Calculated properties

Calculations on Zn₂WO₄ (001) (C2/c) (thickness t = 10.8 Å) with WC (remark: doubtful: it includes the strain energy of another functional's geometry) yield an E_surf of 1.02 J m-2. Calculations on Co₃NiSiGe (100) (Pmn2₁) (thickness t = 3.7 Å) with r²SCAN yield an E_surf of 1.72 J m-2. Calculations on Ag₂Cu₂In (101̄1) (R3̄m) (thickness t = 10.0 Å) with PET-OMat-S (machine-learned potential) yield an E_surf of 0.44 J m-2. With PBEsol, we obtain for the (100) surface of K2CN2 (C2/m) (8.1 Å film) an E_surf of 0.51 J m-2. With r2SCAN+D3(BJ), we obtain for Ba₂NbN₃ (001) (C2/c) (thickness t = 6.6 Å) (remark: doubtful: it includes the strain energy of another functional's geometry) an E_surf of 0.88 J m-2. Calculations on ZrPdSn (101̄0) (P6₃/mmc) (thickness t = 12.1 Å) with r2SCAN+D3(BJ) yield an E_surf of 1.84 J m-2. With r2SCAN+rVV10+SOC, we obtain for thallium astatide (001) (Fm3̄m) (thickness t = 14.0 Å) an E_surf of 0.19 J m-2. Calculations on LaHfSbO₆ (112̄0) (P312) (thickness t = 8.1 Å) with HSE06 yield an E_surf of 1.33 J m-2.